Computed values

## Ba2LaSbO6 in R-3, Gd on La's site, in the growth that favours it most
r2SCAN with HSE06 band edges results
remark: further charges may be stable
formation energy with Fermi level at valence band top (charge 0): 0.16 eV

## Ti3Co2Pt intermetallic in #123
r2SCAN + spin-orbit coupling results
magnetic anisotropy constant: 0.042 MJ/m³
magnetic anisotropy energy: 0.011 meV per magnetic atom

## MgZrIr2 intermetallic in #123
r2SCAN results
field gradient Vzz (Ir): 14.7 ×10²¹ V/m²
field gradient's asymmetry (Ir): 0.57
quadrupole coupling size (Ir): 290 MHz
highest NQR line (Ir): 152 MHz

## anatase TiO2, Pt in an interstitial position
r2SCAN with HSE06 band edges results
remark: further charges may be stable
transition level above valence band (+5/+4): 0.54 eV

## V2TeSe3 in #6
r2SCAN + spin-orbit coupling results
orbital moments (spins along [0.14 0 1], Te): 0.004 μB
orbital moments (spins along b, Te): 0.011 μB

## Nb2MnPd intermetallic in #123
r2SCAN + spin-orbit coupling results
magnetic anisotropy constant: -0.51 MJ/m³
magnetic anisotropy energy: -0.21 meV per magnetic atom

## MoTe2 monolayer/Al (111) interface
r2SCAN+rVV10 results
change of vacuum level on adding the sheet: -0.004 eV

## Zn2SnSiP4 in #82, substitutional Gd impurity at the Zn site, 2c site (0, 0.5, 0.25), most favorable growth conditions for this defect
r2SCAN with HSE06 band edges results
formation energy with Fermi level at valence band top (charge +1): 1.18 eV

## NiNb3S6 (nickel niobium sulfide) in #182
r2SCAN + spin-orbit coupling results
magnetic anisotropy constant: 0.095 MJ/m³
magnetic anisotropy energy: 0.10 meV per magnetic atom

## Sc11Nb3O24 (scandium niobium oxide) in #1, substitutional Cl impurity at the O site, at (0.47, 0.15, 0.01) on Wyckoff site 1a, growth optimized to form this defect
r2SCAN with HSE06 band edges results
remark: further charges may be stable
formation energy with Fermi level in mid gap: 0.60 eV

## CsRbBiF6 (cesium rubidium bismuth fluoride) in #163
r2SCAN shifted to the HSE06 gap results
computed onset above band gap: 0.02 eV
onset of direct absorption at 10 per μm: 1.64 eV
efficiency of an ideal solar cell 0.5 μm thick by direct absorption: 4.2 %

## ZnTiO3 (0001) [R-3] covered by MgB4 (100) [Pnma]
r2SCAN+rVV10 results
interface dipole: -0.12 eV

## Rb8I3Br4 in #12
r2SCAN+rVV10 results
volume: 47.3 Å³ per atom

## Bi3SeS3 in #11
HSE06 + spin-orbit coupling results
undoped Seebeck coefficient with scattering by density of states (300 K): -3 μV/K
undoped Seebeck coefficient with scattering by density of states (600 K): 2 μV/K
undoped Seebeck coefficient with scattering by density of states (900 K): 8 μV/K

## BaSO4 in #62, temp. 300 K
r2SCAN results
four phonon percent of heat carrying phonons scattering: 19
tunnelling percent of conductivity: 26

## FeRh4Zn2Ge (iron rhodium zinc germanide) in #123
r2SCAN + spin-orbit coupling results
magnetic anisotropy constant: -0.13 MJ/m³
magnetic anisotropy energy: -0.085 meV per magnetic atom

## CaB12H12 in C2/c, at 300 K
r2SCAN results
frequency below which heat is carried in 100 nm grains (50%): 75 cm-1
frequency below which heat is carried in 100 nm grains (90%): 176 cm-1

## CaYAuSe3 (calcium yttrium gold selenide) in #62, Au-197 Moessbauer spectrometry
r2SCAN results
quadrupole splitting (Au): 2.03 mm/s
field gradient Vzz (Au): 19.1 ×10²¹ V/m²
field gradient's asymmetry (Au): 0.10

## BaPtZn2Sn in I4mm
r2SCAN results
field gradient Vzz (Pt): -4.61 ×10²¹ V/m²
field gradient's asymmetry (Pt): 0.00

## MgIrAuZn intermetallic in #47
r2SCAN results
field gradient Vzz (Ir): 9.90 ×10²¹ V/m²
field gradient's asymmetry (Ir): 0.50

## tetragonal perovskite SrHfO3, substitutional Nb impurity at the Hf site, growth conditions most conducive to defect formation
r2SCAN with HSE06 band edges results
remark: further charges may be stable; The perfect crystal gains by a distortion that a defect or a carrier set off in another calculation, so it is probably unstable at 0 K, and these numbers are for the undistorted form
formation energy with Fermi level at valence band top (charge +1): -3.96 eV
formation energy with Fermi level at valence band top (charge 0): 0.52 eV
formation energy with Fermi level at valence band top (charge -1): 5.39 eV
formation energy with Fermi level at valence band top (charge -2): 10.79 eV

## P2O5 in #43, temp. 300 K
r2SCAN results
lattice thermal conductivity: 4.9 W/(m K)
isotopically pure lattice thermal conductivity: 4.9 W/(m K)
lattice thermal conductivity in 100 nm grains: 4.0 W/(m K)
lattice thermal diffusivity: 2.5 mm²/s
heat capacity weighted anharmonic linewidth percent of frequency: 1.3

## HfIrGe (hafnium iridium germanide) in #62, Ir-193 Moessbauer spectrometry
r2SCAN results
quadrupole splitting (Ir): -1.46 mm/s
field gradient Vzz (Ir): -8.80 ×10²¹ V/m²
field gradient's asymmetry (Ir): 0.67

## Mg4TiN4 (magnesium titanium nitride) in #2, substitutional Nb impurity at the Ti site, growth conditions most conducive to defect formation
r2SCAN with HSE06 band edges results
remark: further charges may be stable
formation energy with Fermi level at valence band top (charge +1): -2.00 eV
formation energy with Fermi level at valence band top (charge 0): 0.74 eV